Simulation summary

r2SCAN predicts that Ga6PAs5 (space group R3) has a threshold energy for strong absorption (10 per micrometer) of 2.438 eV, a R(589 nm) of 34.03 %, an index of refraction at 589 nm of 3.790, an imaginary refractive index (589 nm) of 0.197, an index of refraction at 193 nm of 1.379 and an imaginary refractive index (193 nm) of 2.907.
TPSS gives O3-NaScO2 a threshold energy for strong absorption (10 per micrometer) of 4.857 eV, a R(589 nm) of 11.64 %, an index of refraction at 589 nm of 2.036, an imaginary refractive index (589 nm) of 0.000, an index of refraction at 193 nm of 2.321 and an imaginary refractive index (193 nm) of 0.821.
PBEsol gives Sc6TeO12 (space group R-3) (at a pressure of 8 GPa) a threshold energy for strong absorption (10 per micrometer) of 4.685 eV, a R(589 nm) of 15.29 %, an index of refraction at 589 nm of 2.284, an imaginary refractive index (589 nm) of 0.000, an index of refraction at 193 nm of 2.727 and an imaginary refractive index (193 nm) of 1.167.
HSE06 predicts that Na2Se5 (space group C2/m) ([001], [010] shear strain component = +0.75%) has a threshold energy for strong absorption (10 per micrometer) of 2.009 eV, a R(589 nm) of 34.92 %, an index of refraction at 589 nm of 3.793, an imaginary refractive index (589 nm) of 0.585, an index of refraction at 193 nm of 1.463 and an imaginary refractive index (193 nm) of 1.485.
v2-sregTM predicts that CrSn2O6 (space group P42/mnm) (-2.4% [110] uniaxial strain, lateral dimensions fixed) has a threshold energy for strong absorption (10 per micrometer) of 1.748 eV, a R(589 nm) of 18.16 %, an index of refraction at 589 nm of 2.338, an imaginary refractive index (589 nm) of 0.533, an index of refraction at 193 nm of 1.887 and an imaginary refractive index (193 nm) of 1.191.
MGGAC predicts that K2CaPbBr6 (space group Fm-3m) has a threshold energy for strong absorption (10 per micrometer) of 4.865 eV, a R(589 nm) of 7.496 %, an index of refraction at 589 nm of 1.754, an imaginary refractive index (589 nm) of 0.000, an index of refraction at 193 nm of 2.196 and an imaginary refractive index (193 nm) of 0.486.
SG4 gives HgBrI (space group Cmc21) (at a pressure of 2 GPa) a threshold energy for strong absorption (10 per micrometer) of 2.571 eV, a R(589 nm) of 23.97 %, an index of refraction at 589 nm of 2.917, an imaginary refractive index (589 nm) of 0.066, an index of refraction at 193 nm of 1.694 and an imaginary refractive index (193 nm) of 1.855.
SCAN predicts that Sb2SeO6 (space group Ccce) has a threshold energy for strong absorption (10 per micrometer) of 3.288 eV, a R(589 nm) of 19.97 %, an index of refraction at 589 nm of 2.616, an imaginary refractive index (589 nm) of 0.002, an index of refraction at 193 nm of 2.153 and an imaginary refractive index (193 nm) of 1.793.